Simulation summary

HSE06 gives TaAl₂ intermetallic in P6/mmm a mean atomic volume of 16.1 Å3/atom.